formula, symmetry, method, remark, logarithmic volume derivative of the magnetic moment, B [GPa]
Cr3Rh4Ir, I4/mmm, r2SCAN, -, 1.49, 215
Hf2CoSb, P21/m, r2SCAN, -, 4.68, 123
Fe6Zn2Ga, C2/m, r2SCAN, -, 0.63, 144
Mo4Cr3, I4/mmm, r2SCAN, -, 3.53, 179
Sc4ZrAl, Cmmm, r2SCAN, -, 3.74, 66.8
iron ditelluride, Pa-3, r2SCAN, -, 0.77, 34.9
FeSbO2, R-3m, r²SCAN+U, -, 0.16, 143
Fe2Si3, P-4c2, r2SCAN, -, 22.7, 163
La2CuGe, P2_1/m, r2SCAN, -, 1.85, 53.5
V3Sb2, C2/m, r2SCAN, -, 4.24, 61.2
Mn2Co3Al, Cmmm, r2SCAN, -, 0.46, 196
TaFeRu2, Fm-3m, r2SCAN, -, 0.45, 253
La2Fe2C3, C2/m, r2SCAN, -, 3.07, 100
thiospinel Ni2CoS4, Fd-3m, r2SCAN, -, 2.38, 87.3
D03 Fe3Ge, -, r2SCAN, -, 1.00, 155
diiron carbide, Pnnm, r2SCAN, -, 0.68, 238
TiCoCuIn, F-43m, r2SCAN, -, 1.29, 137
DyCoGa, Pnma, r2SCAN, 4f moments left out, 1.57, 81.2
CrTi2S6, C2/m, r²SCAN+rVV10, -, 0.14, 32.6
SrMnFeC2, I-4m2, r2SCAN, -, 1.65, 94.0
VCr2Pt9, P4/mmm, r2SCAN, -, 1.10, 244
W2Mn2Fe2GaAl, P-4m2, r2SCAN, -, 1.93, 164
CaTi2Ga4, I4/mmm, r2SCAN, -, 1.54, 87.8
VFeGaC, P-3m1, r2SCAN, -, 1.26, 182
Zr4FeGa, P4/mcc, r2SCAN, -, 1.38, 110
NiPt4Zn3, I4/mmm, r2SCAN, -, 1.04, 203
TaMnCo, Imma, r2SCAN, -, 1.91, 186
Ti5VFe4, P4/mmm, r2SCAN, -, 2.88, 177
CaY12Co6, Im-3, r2SCAN, -, 3.16, 40.5
YNi4Rh, Cmmm, r2SCAN, -, 2.98, 164
Mn5Co4Ru, P4/mmm, r2SCAN, -, 0.50, 200
PdPt3Cu2, P-3m1, r2SCAN, -, 0.90, 219